Calculated properties

Crystal  Case  Theory  Remark  Most stable defect charge state at the valence-band edge of 4H-SiC [e]  Defect charge state with the Fermi level at the conduction band edge of 4H-SiC [e]
interstitial hydrogen near the interface of nitridated SiO2 on 4H-polytype SiC(11-20)  distance to interface 1 = 1.4 Å, in a-SiO2, CN(N) = 1 at q = +1, CN(Si) = 1 at q = -1  TASK  one site in one model; shallow levels aren't counted; its depth differs with its charge  1  -1